r2SCAN meta-GGA gives a Ga atom (bonded to 4 O; 3.59 Å from the defect) at an O vacancy holding one H (charge +1; as H on metal; the missing O was bonded to 1 In and 3 Zn; nearest metals Zn at 1.9 Å, Zn at 2.0 Å, In at 2.0 Å, Zn at 2.8 Å and Zn at 3.3 Å) in amorphous InGaZnO₄ (remark: such values missed their lab check; a learned potential made the glass; includes a lasting rearrangement of the glass) a C_Q (e²qQ/h) of ⁷¹Ga of 16.5 MHz and an asymmetry parameter of the nuclear quadrupole interaction of 0.65.